Calculations on ZnSc2SiO6 [No. 87] with MACE-MPA-0 (machine-learned potential) yield a lowest zone-center optical phonon frequency (negative if imaginary) of -306.0 cm⁻¹. Calculations on ordered Hf0.5Zr0.5ReSi [No. 6] with SevenNet-0 (machine-learned potential) yield a lowest zone-center optical phonon frequency (negative if imaginary) of 58.86 cm⁻¹. Calculations on RuCoB [Fmmm] with PET-OMat-S (machine-learned potential) yield a lowest zone-center optical phonon frequency (negative if imaginary) of 74.92 cm⁻¹. Calculations on a 2D sheet of CdSnCl6 with GGA-PBE yield a lowest zone-center optical phonon frequency (negative if imaginary) of 50.48 cm⁻¹. With MEAM (force field), we obtain for MnFeCo2 [No. 123] a lowest zone-center optical phonon frequency (negative if imaginary) of 196.8 cm⁻¹. Calculations on Mg2Hg2TeSe3 [R3m] with GGA-PBEsol yield a lowest zone-center optical phonon frequency (negative if imaginary) of 18.00 cm⁻¹. With PET-MAD-S 1.6 (machine-learned potential), we obtain for Ca4PBiO [No. 107] (ε_biax = -0.5% in the (100) plane) a lowest zone-center optical phonon frequency (negative if imaginary) of 81.75 cm⁻¹. Calculations on AgSbSn2O6 [No. 146] with CHGNet 0.3.0 (machine-learned potential) yield a lowest zone-center optical phonon frequency (negative if imaginary) of 58.68 cm⁻¹.